First-principles data

aqueous [Zn(HO2)2(H2O)3] complex, trigonal bipyramidal, singlet, ligand bound by 2 O, protonated at O ×2; ligand, in any protonation state: peroxide by ωB97M-V/SMD//B3LYP-D4 with no outer waters => IAO charge on Zn 1.55 e, average IAO charge per HO2 ligand -0.80 e, average H2O ligand charge (IAO) 0.02 e, maximum hydrogen IAO charge 0.436 e